TiVW intermetallic (space group I4mm, no. 107) by r²SCAN+rVV10 → calculated band gap 0.00 eV
YScCu2Ga2 intermetallic (space group P-3m1, no. 164) by DFT-PBEsol → volume per atom 17.3 Å3/atom
ordered In0.8Al0.2P0.2As0.8 (space group I-4m2, no. 119) by DFT-HSE06 → calculated band gap 0.95 eV
NaBiSSe (space group R3m, no. 160) by DFT-r2SCAN (remark: doubtful) → directional harmonic mean hole mass ⟨1/mh*⟩⁻¹ 0.786 m_0